Calculated properties

* amorphous indium gallium zinc oxide with an atomic ratio of In:Ga:Zn = 1:3:2, In atom (bonded to 6 O; 2.86 Å from the defect) at interstitial H (charge +1; as a hydroxyl; nearest metals Ga at 2.4 Å, Zn at 2.6 Å, In at 2.6 Å, Ga at 2.7 Å and Zn at 2.9 Å): LAK on r²SCAN geometries (remark: such values missed their lab check, which had only other elements; a learned potential made the glass) quadrupole coupling C_Q of ¹¹⁵In 316 MHz
* amorphous indium gallium zinc oxide with an atomic ratio of In:Ga:Zn = 4:1:1, O atom (bonded to 4 In; 2.67 Å from the defect) at an O vacancy (charge +2; the missing O was bonded to 3 In and 1 Ga; nearest metals Ga at 2.1 Å, In at 2.5 Å, In at 2.5 Å, In at 2.6 Å and Zn at 2.8 Å): LAK on r²SCAN geometries (remark: such values missed their lab check; a learned potential made the glass) quadrupole coupling C_Q of ¹⁷O 2.05 MHz
* (110) surface of molybdenum with a 2×1 superstructure of oxygen in threefold hollows at half-monolayer coverage, C atom (in C6H13S; bonded to 2 H and 2 C; C-C 1.52 Å; one of 3 alike) of reacted HexSH (split into C6H13S (on Mo) and H (on Mo)), surface coverage 0.89 nm⁻²: PBEsol ΔSCF on r²SCAN+rVV10 geometries (remark: its lab check passed, but had no case like this; other products may be lower) core-level C 1s binding energy (from the Fermi level, calibrated to one measured line) 284.31 eV
* wurtzite GaN (space group P6₃mc), point defect V_N, net spin moment: 0 μB for charge +1, 1 μB for charge 0: DD-r²SCAN transition level above valence band (+1/0) 3.30 eV, transition level below conduction band (+1/0) 0.39 eV
* β-Si₃N₄(0001) surface bearing 6.0 NH₂ and 6.0 NH per nm², with adsorbed O₃, coverage 0.67 per nm², reacted: split into O2 (on Si) and NOH2 (with NH2 from the surface, unbound), 1 O-O bond opened: r²SCAN+rVV10 (remark: not checked against measurements; other products may be lower) reactive adsorption energy from the gas (negative if exothermic) -1.61 eV
* aqueous conversion of [Cu(NH3)2(H2O)4]²⁺ (octahedral, doublet) to [Cu(NH3)2(H2O)3]²⁺ (square pyramidal, doublet), stoichiometry completed with H₂O(l): r²SCAN-D4/SMD//B3LYP-D4 with no outer waters (remark: not checked against measurements) standard Gibbs energy change at 25 °C 6.9 kJ/mol
* Ca-Hf co-doped wurtzite GaN with 4.17% Ca and 4.17% Hf on the cation sites, cell and ions relaxed to zero stress, one Ga₄₄Ca₂Hf₂N₄₈ SQS cell, single ferroelectric domain: LDA (remark: not checked against measurements) piezoelectric constant e33 1.02 C/m², piezoelectric constant e31 -0.49 C/m², piezoelectric constant e15 -0.32 C/m², piezoelectric constant e31,f of a clamped film -0.81 C/m²
* NMe3 adsorbed on amorphous SiO2 with 4.1 OH per nm², associative (non-dissociative) adsorption at 0.69 nm⁻²: r²SCAN+rVV10 (remark: one small patch, and a learned potential made the glass; the surface is metastable, as it has a lower form; at best metastable, as a reacted form is lower in r2SCAN+rVV10) shortest hydrogen bond (O-H···N, from the surface's H to the acceptor) 1.46 Å, largest change in C-N bond length on adsorption 0.017 Å
* Si(111) with one Cl on each top Si atom, etch step H(g) → H (on its neighbour Si), with none of the surface's bonds parted (the first reaction of H• near the Si-Si back bond of (*Si)3SiCl), 1.15 nm² surface cell: r²SCAN+rVV10 (remark: this method missed its lab check on barriers; another bond may react more easily; semilocal DFT tends to lower or remove radicals' barriers; the saddle may be that of another motion) activation barrier (from the adsorbed state) 0.19 eV, transition-state energy (relative to the separated reactants) 0.13 eV, reverse barrier 0.55 eV, overall barrier (largest rise from any state to a later one) 0.19 eV
* gaseous GeMe3(OtBu), name: (tert-butoxy)trimethylgermane: ωB97M-V without VV10//ωB97X-D3(BJ) (remark: not checked against measurements) mean static electronic polarizability 18.1 Å³
* Ru(0001), with a full layer of H in fcc hollows, O atom (bonded to 2 O, and to Ru of the surface) of intact adsorbed O3, coverage 0.99 per nm²: r²SCAN+rVV10 (remark: at best metastable, as a reacted form is lower; a bond of the surface opens) bond length O-O 1.42 Å, bond length O-Ru (to the surface) 2.33 Å, height above the adsorbate-free surface's top heavy atom 2.1 Å
* H atom elimination from GeH₂(CO) upon gas-phase electron capture to leave the GeH(CO)⁻ anion: B2GP-PLYP-D3(BJ)//ωB97X-D3(BJ) (remark: not checked against measurements) thermochemical threshold energy at 0 K 1.34 eV
* Cu₂O(100) with bridging OH at an areal density of 5.6/nm², standing in for copper's native oxide, reaction O-H* + MoCl5 → O-MoCl4* + HCl at a full inhibitor layer of aniline (bound by aniline + OH* → C6H6N* + H2O; 4.2 per nm²), surface cell area 1.43 nm², p = 10 Pa: transition-state theory on HSE06-D3(BJ)//r²SCAN+rVV10 (remark: not checked against measurements; its electronic state is in doubt; the adsorbed precursor is ionized, so this holds only at about one per cell; with estimated vibrations) log10 of the rate constant of the reaction from the adsorbed state in s⁻¹ (400 °C) -3.7
* the reaction CH2C* → CH2* + C* on Rh(111): non-spin-polarized r²SCAN+rVV10//rev-vdW-DF2 in VASP (remark: the same calculation in rev-vdW-DF2 missed its lab check; these minima needn't be the lowest) forward barrier from the local minimum just before the transition state 1.560 eV, reverse barrier from the local minimum just after the transition state 0.989 eV
* amorphous In-Ga mixed oxide with a molar In-to-Ga ratio of 1:5, H atom (neighbours Ga at 1.66 Å (which has 4 O), Ga at 1.77 Å (4 O); nearest O at 2.62 and 2.66 Å) at an O vacancy holding one H (charge 0; as H on metal; the missing O was bonded to 3 Ga; nearest metals Ga at 1.8 Å, Ga at 1.8 Å, Ga at 2.4 Å, Ga at 3.4 Å and Ga at 3.5 Å): r2SCAN (remark: not checked against measurements; a learned potential made the glass; this form is never the stable one in HSE06) isotropic ¹H hyperfine coupling 6.3 MHz, principal ¹H hyperfine value (smallest in size) 5.2 MHz, principal ¹H hyperfine value (middle in size) 5.7 MHz, principal ¹H hyperfine value (largest in size) 7.9 MHz
* the reaction Si2H6* → 2 SiH3* on Si-terminated NiSi2(111): harmonic transition-state theory on optB88-vdW//rev-vdW-DF2 (remark: the same calculation in rev-vdW-DF2 missed its lab check on barriers; a lower path, on which other bonds change too, may exist) log10 of the forward rate constant in s⁻¹ (200 °C) 2.3, log10 of the forward rate constant in s⁻¹ (300 °C) 4.0, log10 of the forward rate constant in s⁻¹ (400 °C) 5.1, log10 of the backward rate constant in s⁻¹ (300 °C, per site at unit coverages) -4.8, log10 of the reaction probability per collision from the gas (300 °C) -7.6